PBEsol predicts that the (10-14) surface of Sc2AsP [R-3m] has a work function Φ of 4.43 eV.
r2SCAN gives a (510)-oriented surface of Sn4Fe3 [C2/m, no. 12] a work function Φ of 4.30 eV.
PBEsol gives a (010)-oriented surface of BiPd2IrSbTe [Pnma, no. 62] a work function Φ of 4.62 eV.
r2SCAN gives the (210) surface of ZrWCo4 [F-43m] a work function Φ of 4.14 eV.
r2SCAN gives the (11-1) surface of Sr2La4Ni7Ru5 [C2/m] (no spin) a work function Φ of 2.32 eV.
PBEsol predicts that the (20-1) surface of CeCoGa [C2/m] (no spin) has a work function Φ of 2.48 eV.
r2SCAN predicts that the (210) surface of SrMgPd [Pnma] has a work function Φ of 2.97 eV.
r2SCAN gives a (001)-oriented surface of RhAcSi3 [Cmmm, no. 65] a work function Φ of 2.36 eV.